Compound; Case; Method; Lattice parameter a [Å]; Average nearest-neighbour interatomic distance [Å]; out-of-plane distance between the outermost atoms [Å]; min. Cr–1NN distance [Å]; d_max from Cr to its first coordination shell [Å]
CrBr3; sheet; DFT-PBE; 6.436; 2.520; 2.879; 2.520; 2.520